Simulation summary

Formula & Space group & Case & Method & Remark & Result \\
\hline
CsRbLi$_2$BrCl$_3$ & Cm & - & MS1 & - & formation energy -1.97 eV per atom \\
intermetallic YNi$_2$Zn$_4$ & I4/mmm & - & HSE06 hybrid DFT & - & computed band gap 0.00 eV \\
Ba2MnZn2As2O2 & I4/mmm & +1% biaxial strain in the (001) plane & DFT (PBEsol) & - & volume 18.6 Å³ per atom \\
Hg3ZnS4 & P-43m & - & HISS & - & computed smallest direct gap 1.430 eV \\
MgZrZn & P4/nmm & - & SCAN & - & density of states within about 0.2 eV of the Fermi level 0.546 states/eV per atom \\
CsTaF6 & Fm-3m & - & PBEsol+D3(BJ)-ATM & - & mean electronic relative permittivity 1.737; long-wavelength refractive index (mean over directions) 1.318; birefringence (extraordinary less ordinary index) 0.000 \\
Ag2CuAl3 & Cmmm & - & DFT (PBEsol) & without LO-TO splitting & highest zone-center phonon 301 cm⁻¹ \\
BaAs2P & C2/m & - & r2SCAN meta-GGA & - & computed band gap 0.67 eV \\
intermetallic CuSnBi & F$\bar{4}$3m & pressurized to 3 GPa & DFT-LDA & - & lowest optical phonon at the zone centre (negative if imaginary) 96.75 cm⁻¹ \\
Al$_4$BP$_5$ & R3m & - & HSE06 hybrid DFT & - & formation energy -0.50 eV per atom \\
MnIrCu2 & I4/mmm & - & DFT-LDA & - & magnetic moment 0.92 μB per atom \\
AlB2-type TaB2 & P6/mmm & -2% uniaxial strain along [11-20] & PET-MAD-S 1.6 (machine-learned potential) & - & energy relative to the unstrained cell 5.165 meV/atom; uniaxial stress, positive in tension -9.046 GPa \\